Formula, Case, Method, Remark, Result
single Mo-for-Ti substitution 4.2 Å deep in the Si-terminated C49-TiSi2(021) slab, axes a < c < b, r2SCAN+rVV10 on rescaled rev-vdW-DF2 geometries, the same calculation in rev-vdW-DF2 missed its lab check on pure metals; the real surface would probably be partly covered by its own adatoms, "E_sub (Mo replacing Ti, solid Mo and Ti as references) 0.98 eV; energy of the impurity at this site relative to the same kind of site 4.5 Å deep (negative means more stable here) -0.09 eV"
WSe2, "primary knock-on selenium atom, 2H stacking, PKA with 3 bonded W, 150-atom cell, 0 K, lattice from r2SCAN+rVV10, launched along [-0.11 -0.89 1 -0.55] (104° from a bonded neighbour), path 1.2 Å from the Se atom 4.9 Å in front", r2SCAN molecular dynamics, "not checked against measurements; may be off, as a trajectory didn't conserve energy well", threshold displacement energy for any permanent damage 11.4 eV; TDE for Frenkel pair production (PKA or any other atom) 11.4 eV